Computed values

According to BSE on r2SCAN, Sn(OH)Cl in C2/m has an oxygen K-edge XANES linear dichroic signal of 3.467 Mb and an E_CBM − E_peak for the first O K-edge XANES peak (BSE) of 0.0 eV.
At the BSE on r2SCAN level, H3BO3 in R-3 shows an oxygen K-edge XANES linear dichroic signal of 4.876 Mb and an E_CBM − E_peak for the first O K-edge XANES peak (BSE) of 2.4 eV.